Computed values

| compound | symmetry | case | functional | remark | result |
|---|---|---|---|---|---|
| wurtzite gallium nitride | - | defect pair of a Fe dopant on a Ga site and a Sn dopant on a Ga site (Fe_Ga–Sn_Ga), charge +1, spin 5/2, about Cs symmetry, nucleus: Sn with 4 N at 2.03 to 2.04 Å, part of the defect, 3.24 Å from the atom with the most spin | r2SCAN on HSE06 geometries | the isotropic part lacks core polarization | isotropic ¹¹⁹Sn hyperfine coupling a -25.2 MHz; axial ¹¹⁹Sn hyperfine coupling b (A∥ = a + 2b) -2.23 MHz |
| C-type yttrium oxide | - | defect pair of a F dopant on an O site and a Hf dopant on an Y site (F_O–Hf_Y), charge -2, spin 1, on the Y site with 6 O at a mean 2.28 Å, about C1 symmetry, nucleus: Hf with 5 O at 2.09 to 2.24 Å, part of the defect, 3.72 Å from the atom with the most spin | HSE | - | net spin on the atom (in its Voronoi cell) 0.136 electrons; net p spin on the atom (in its PAW sphere) 0.004 electrons; net d spin on the atom (in its PAW sphere) 0.058 electrons |
| hydroxyl-covered wurtzite-type ZnO(0001) bearing 5.6 bridge-bonded OH groups per square nanometer | - | Zn atom (bonded to 2 C, and to O and 2 Zn of the surface) of intact adsorbed ZnEt2, adsorption density 0.92 nm⁻² | r2SCAN ΔSCF on r2SCAN+rVV10 geometries | not checked against measurements; the slab has an unscreened polarization field; at best metastable, as a reacted form is lower; a bond of the surface opens | core-level Zn 2p3/2 binding-energy shift (relative to Zn bonded to 2 C in gaseous ZnEt2) -3.23 eV; initial-state part of the Zn 2p3/2 shift (relative to Zn bonded to 2 C in gaseous ZnEt2) -1.71 eV; final-state (screening) part of the Zn 2p3/2 shift (relative to Zn bonded to 2 C in gaseous ZnEt2) -1.52 eV |
| rhombohedral germanium telluride | R3m | polar rhombohedral phase, tension in the [10-11] direction, other stresses zero | r²SCAN | - | strain energy (at 1% tensile strain) 0.3 meV/atom; strain energy (at 2.5% tensile strain) 1.5 meV/atom; strain energy (at 5% tensile strain) 5.2 meV/atom; strain energy (at 7.5% tensile strain) 10.3 meV/atom; strain energy (at 10% tensile strain) 16.3 meV/atom; strain energy (at 12.5% tensile strain) 22.9 meV/atom |
| H at an interstitial site in amorphous In-Mg-Zn oxide (In:Mg:Zn = 3:1:2 at. ratio) | - | mean value over the sites | r²SCAN | a learned potential made the glass; not checked against measurements; the RPA puts such levels lower in energy | transition level below conduction band (+1/-1, counting only the hydride at -1) -1.15 eV |
| the aqueous reaction SiH(NH2)2(SiH3) + H2O2 → SiH(NH2)2(OSiH3) + H2O | - | undissociated molecules at 1 mol/L in pure water, no explicit solvent | PBE0-D3(BJ)/SMD//B3LYP-D4 | checked against only a few measurements | Gibbs energy of reaction at 25 °C -517.7 kJ/mol |
| HfSiO4 | I41/amd | La on Hf's site next to Ti on Hf's site, charge +1, spin 1, about C1 symmetry, nucleus: O with 1 Si at 1.64 Å and 1 Hf at 2.07 Å, with the most spin | r2SCAN on HSE06 geometries | - | quadrupole coupling eQVzz/h of ¹⁷O -8.32 MHz; net spin on the atom (in its Voronoi cell) 0.543 electrons |
| interstitial C at the (101) twin boundary of C54-TiSi2 | - | 1.24 nm⁻² solute, setting a < b < c | PBEsol + Landauer transport | the same calculation in r2SCAN missed its lab check on pure metals' clean boundaries; may not be converged | specific resistance added to the clean boundary's 0.207 fΩ m²; specific resistance 1.18 fΩ m²; mean electron reflection probability 43.1 %; Landauer conductance per area 0.3661 ×10¹⁵ S/m² |
| cubic silicon | Fd-3m | Zn_i at the Frank partial (vacancy type), Burgers vector 1/3⟨111⟩, line along ⟨110⟩, fault plane (111), core structure: 5/7 ring, with every atom fourfold, one defect per 15.4 Å of line | HSE06 on r2SCAN geometries | not checked against measurements | most stable charge state (at the core, Fermi level at mid-gap) 0.00 e; most stable charge state (in the bulk, Fermi level at mid-gap) 1 e; transition level above the bulk valence band (+1/0, at the core) 0.33 eV; transition level above the bulk valence band (+2/+1, in the bulk) 0.34 eV; transition level above the bulk valence band (+1/0, in the bulk) 0.74 eV |
| Rh(cod)Cp adsorbed on Rh(211) precovered with 7.3 CO per nm² | - | 1.78 nm² cell, cod: 1,5-cyclooctadiene | rev-vdW-DF2 | this method missed its lab check on clean surfaces | formation energy (against Rh(cod)Cp(g)) -1.99 eV; change in adsorption energy from the clean surface (positive if weaker) 1.18 eV |
| amorphous Ga2O3 | - | O atom (bonded to 3 Ga; 3.57 Å from the defect) at an O vacancy (charge +2; the missing O was bonded to 3 Ga; nearest metals Ga at 1.9 Å, Ga at 2.2 Å, Ga at 2.9 Å, Ga at 3.0 Å and Ga at 3.2 Å) | HSE06 on r2SCAN geometries | such values missed their lab check; a learned potential made the glass; includes a lasting rearrangement of the glass | quadrupole coupling C_Q of ¹⁷O -4.16 MHz |
| amorphous Ga-Zn mixed oxide with a molar Ga-to-Zn ratio of 5:1 | - | Ga atom (bonded to 4 O; 3.12 Å from the defect) (the lower in coupling of 2 such) at an O vacancy holding one H (charge -1; as H on metal; the missing O was bonded to 2 Ga and 1 Zn; nearest metals Ga at 1.6 Å, Ga at 1.6 Å, Zn at 2.3 Å, Ga at 2.9 Å and Ga at 3.1 Å) | LAK on r2SCAN geometries | such values missed their lab check; a learned potential made the glass; metals trap two of the electrons | quadrupole coupling C_Q of ⁷¹Ga -10.5 MHz |
| α-alumina | R-3c | defect pair of a C dopant on an Al site and the O vacancy (C_Al–V_O), net spin moment: 2 μB for charge -1, 1 μB for charge -2 | DD-r2SCAN | the same atoms are lower as another defect; it has rearranged away from the named sites | mass-weighted displacement ΔQ between the charge states (-1/-2) 1.56 amu^½ Å; largest displacement of an atom between the charge states (-1/-2) 0.26 Å |
| the gas-phase oxidative addition CuCp + H2O → CuHCp(OH) | - | - | transition-state theory with Eckart tunneling on PW6B95-D3(BJ)//ωB97X-D3(BJ) | the same calculation in ωB97M-V missed its lab check on rates; may be far slower at low pressure | log10 of the rate constant in cm³ molecule⁻¹ s⁻¹ (100 °C, high-pressure limit) -24.9; log10 of the rate constant in cm³ molecule⁻¹ s⁻¹ (200 °C, high-pressure limit) -22.2; log10 of the rate constant in cm³ molecule⁻¹ s⁻¹ (300 °C, high-pressure limit) -20.4; log10 of the rate constant in cm³ molecule⁻¹ s⁻¹ (400 °C, high-pressure limit) -19.1 |
| amorphous In-Ga mixed oxide with a molar In-to-Ga ratio of 1:2 | - | O atom (bonded to 1 In and 2 Ga; 3.71 Å from the defect) at interstitial H (charge +1; as a hydroxyl; nearest metals Ga at 2.4 Å, In at 2.8 Å, Ga at 2.8 Å, In at 3.0 Å and Ga at 3.1 Å) | r²SCAN | not checked against measurements; a learned potential made the glass; without the cell's charged background, about 0.2 eV higher per unit of positive charge; with the core hole its sign may differ | initial-state O 1s binding-energy shift (relative to its element's mean in the defect-free film) -0.14 eV; initial-state O 1s binding-energy shift (relative to the same atom without the defect) -0.03 eV |
| gaseous La(NH2)(OEt)2 | - | name: amidodiethoxolanthanum | binary-encounter-Bethe (BEB) theory on G0W0 levels//ωB97X-D3(BJ) | not checked against measurements | peak total electron-impact ionization cross section 25.3 Å²; electron energy at the peak of the ionization cross section 75 eV |
| β-Si3N4(0001) with surface densities of 6.0 NH2/nm² and 6.0 NH/nm² | - | etch step (*N)2(*NH)Si(NH2) + HI(g) → (*N)2(*NH)SiI + NH3(g) (HI replacing NH2), 1.50 nm² surface cell | transition-state theory on rev-vdW-DF2//r2SCAN+rVV10 | r2SCAN+rVV10 missed its lab check on barriers; a higher saddle may lie on the way; the saddle covers only a later part of the step; the saddle may be that of another motion | log10 of the rate constant of crossing the barrier in s⁻¹ (from the adsorbed state, 25 °C) -16.6; log10 of the rate constant of crossing the barrier in s⁻¹ (from the adsorbed state, 250 °C) -3.5; log10 of the rate constant of crossing the barrier in s⁻¹ (from the adsorbed state, 600 °C) 3.5 |
| transition state in the aqueous cleavage of the Hf-O bond of Hf(OH)3-OAl(OH)2(H2O) (a cluster model of doped or mixed HfO2) by HCl | - | 3 further explicit waters, etchant at 1 mol/L, its parts already together, direct path with no adduct; at this point: Hf-Cl forms and Hf-O breaks | B3LYP-D4/C-PCM | - | Hf-O distance (bond to the leaving group) 2.897 Å; magnitude of the imaginary frequency 95 cm-1; Hf-Cl distance (forming bond) 2.781 Å; angle between the forming bond and the bond to the leaving group 132 degrees |
| Sb-for-Nb substitution in amorphous NbN | - | averaged over the different sites | r²SCAN | not checked against measurements; a learned potential made the glass | substitution energy (against bulk Sb and bulk Nb) 4.21 eV |
| H interstitial near the amorphous Al2O3/monolayer MoS2 interface | - | 0.4 Å inside 1L MoS2 from interface #1, 1 O neighbours at charge +1, 1 S neighbours at charge -1 | HSE06+D3(BJ) | one site in one model; one charge is only metastable; includes a wider rearrangement of the stack; its depth differs with its charge; this method missed its lab check | transition level above valence band of monolayer MoS2 (+1/0) 3.94 eV; transition level below conduction band of monolayer MoS2 (+1/0) -1.82 eV; transition level above valence band of amorphous Al2O3 (+1/0) 4.47 eV; transition level below conduction band of amorphous Al2O3 (+1/0) 0.96 eV |
| amorphous In-Ga-Zn-O (In:Ga:Zn = 5:1:6) | - | O atom (bonded to 2 In and 1 Zn at 1.96 to 2.11 Å), quenched structure 7, no defects | HSE06 on r2SCAN geometries | such values missed their lab check; a learned potential made the glass; the sign means little, as η is near 1 | quadrupole coupling C_Q of ¹⁷O -5.26 MHz |
| polar orthorhombic (Pca21) HfO2 with Mg on 3.12% of the cation sites, compensating vacancies on 1.56% of the O sites and uncompensated vacancies on 3.12% of the O sites | - | stress-free, one quasi-random Hf31MgO61 cell | GGA-PBEsol | not checked against measurements | theoretical band gap (counting any defect levels) 1.5 eV |
| HCOOH(ads) → HCOO(ads) + H(ads) on Me-amd-precovered (2.4 nm⁻²) Ru(10-15) | - | 1.69 nm² cell, Me-amd: N,N'-dimethylacetamidinate | RPBE//rev-vdW-DF2 | the reactant is unbound in this method, so this means little | activation barrier from the adsorbed reactant 0.29 eV |
| gas-phase dissociative ionization e⁻ + MgCp(NHMe) → Mg(NHMe) + Cp⁺ + 2 e⁻ | - | - | CCSD(T)//ωB97X-D3(BJ) | not checked against measurements | thermochemical threshold energy at 0 K 12.04 eV |
| an antiparallel bilayer of Bi2SeTe2 in AbCaB BaCbA stacking | - | sites lettered from the bottom, anions in capitals | LDA | not checked against measurements | energy relative to AbCaB CbAcB stacking 147.57 meV per unit cell; interlayer spacing between the facing atomic planes 3.770 Å |
| ZB gallium arsenide | - | defect pair of an As antisite on the Ga site and a Ga antisite on the As site (As_Ga–Ga_As), charge -1, spin 1/2, about C3v symmetry, nucleus: Ga with 4 As at 2.44 to 2.46 Å, 2.46 Å from the atom with the most spin, mean of 6 alike | HSE | this charge is never the stable one; rough, as it's sensitive to the k-mesh; the isotropic part lacks core polarization | isotropic ⁶⁹Ga hyperfine coupling a 35.4 MHz; axial ⁶⁹Ga hyperfine coupling b (A∥ = a + 2b) 2.72 MHz |
| amorphous In-Zn mixed oxide with a molar In-to-Zn ratio of 1:2 | - | O atom (neighbours Zn at 1.88 Å (which has 3 O), In at 2.16 Å (5 O), In at 2.23 Å (6 O), In at 2.51 Å (6 O); 2.62 Å from the defect) at an O vacancy (charge +2; the missing O was bonded to 2 In and 2 Zn; nearest metals In at 2.2 Å, Zn at 2.3 Å, Zn at 2.4 Å, In at 2.6 Å and Zn at 3.4 Å), convolved with a 1 eV broadening function, energies calibrated on the observed peak of ZnO | r2SCAN with half a core hole | such values missed their lab check; a learned potential made the glass; includes a lasting rearrangement of the glass | onset of the O K-edge absorption (where the cross-section reaches 0.25 Mb) 530.71 eV; centroid of the O K-edge absorption (over 528 to 548 eV) 538.42 eV; peak energy of the O K-edge absorption (1st of 4 peaks) 532.9 eV; peak energy of the O K-edge absorption (2nd of 4 peaks) 537.1 eV; peak energy of the O K-edge absorption (3rd of 4 peaks) 538.8 eV; peak energy of the O K-edge absorption (4th of 4 peaks) 544.3 eV |
| near-interface O vacancy in HfSiO4/Si(001) | - | HfSiO4/Si(001) interface 1 (upper Si face), 2.7 Å into the a-HfSiO4, site coordinated by 2 Hf and 1 Si | HSE | one site in one model; includes a wider rearrangement of the stack; not converged with the cell's size; a lower structure may be missing; this method missed its lab check | effective correlation energy U (charge +1) -0.73 eV |
| bare Pd(111) following chlorine adsorption, 15.3 × 10¹⁴ cm⁻² Cl added | - | 0.79 nm² surface cell | RPBE//r2SCAN+rVV10 | a rebuilt layer, which a real surface needn't reach; its electronic state is in doubt; r2SCAN+rVV10 missed its lab check on level shifts; r2SCAN+rVV10's magnetism here may be an artefact | work function 5.78 eV; change in work function from the unmodified surface 0.76 eV |
| a shorted capacitor of polar (Pca21) ZrO2 (001) between N-ended TiN(111) electrodes | - | 8 cation planes thick, rock-salt TiN strained to fit the film, abrupt single-domain model, polarization counted from cubic fluorite | PBEsol with a finer k-mesh on r2SCAN+rVV10 geometries | the same calculation in r2SCAN+rVV10 missed its lab check; an electrode reconstructed; includes any change in the interface's bonding | change in the electron barrier on polarization switching (pointing away from the electrode minus toward it) -1.52 eV |
| bare, unpassivated (10-10) AlN | - | C atom (bonded to H, 2 C and Ru; one of 7 alike) of intact adsorbed Ru(EtCp)2, adsorption density 0.59 nm⁻² | PBEsol ΔSCF on r2SCAN+rVV10 geometries | not checked against measurements; partly dissociated, with a bond stretched by over 18% | core-level C 1s binding-energy shift (relative to C bonded to H, 2 C and Ru in gaseous Ru(EtCp)2, a mean over 7 such atoms) -0.45 eV |
| binding of C7H6O3 to [WO4]²⁻ in water to give [WO2(C7H4O3)(OH)2]²⁻ | - | ligand, in any protonation state: salicylate | PBE0-D3(BJ)/SMD//B3LYP-D4 with 12 explicit outer waters | not checked against measurements, and ωB97M-V/SMD's mean absolute error on binding constants is 2.5 log units | log10 of the equilibrium constant at 25 °C 2.0 |